ZrSi2O6 [C2/c], neutral vacant O site (VO), O-rich growth conditions
functional: DFT-r2SCAN
ΔE_f: 5.77 eV

Cr3C2 (chrome carbide) [Pnma]
functional: DFT-PBEsol
D_calc: 7.04 g/cm3
energy above the convex hull of competing phases: -47 meV/atom
total DOS at the Fermi energy: 0.74 per eV per atom
experiment: density 6.6 g/cm³ (orthorhombic)

BaZr4S8 [R-3m]
functional: DFT-HSE06
theoretical band gap: 0.00 eV

Fe3AlC [R-3m]
functional: DFT-r2SCAN
D_calc: 6.19 g/cm3
energy above the convex hull of competing phases: 119 meV/atom
cohesive energy of the solid: 5.07 eV/atom
total DOS at the Fermi energy: 0.64 per eV per atom

GaMo4Se4S4 [F-43m]
functional: DFT-r2SCAN
remark: the magnetic order is undecided
net spin moment: 0.08 μ_B/atom

alpha-B [R-3m]
functional: GW (G0W0 from r2SCAN)
theoretical band gap: 2.11 eV
experiment: B (β (rhombohedral), R-3m): band gap 1.6 eV

Nb3S4 [P6_3/m]
functional: r2SCAN+rVV10
bulk modulus: 99 GPa

Ti2MoAu [Fm-3m]
functional: DFT-r2SCAN
heat of formation: -0.29 eV/atom

BaMg2Zn3 [Cmcm]
functional: DFT-r2SCAN
volume: 23.7 A^3/atom

triclinic niobium trisulfide, Se interstitial (Se_i)
functional: the study of a defect in HSE06 (with r2SCAN+rVV10's lattice and size correction)
HSE06 defect acceptor level above the VBM: 1.02 eV
deepest defect level from the nearest band edge (HSE06): 0.11 eV

Cs4CaF6 [R-3c]
functional: r2SCAN+rVV10
bulk modulus: 29 GPa

MoO2(NO3)2 (molybdenyl nitrate) [P2_1/c]
functional: DFT-r2SCAN
electronic part of the relative permittivity at the r²SCAN level: 2.94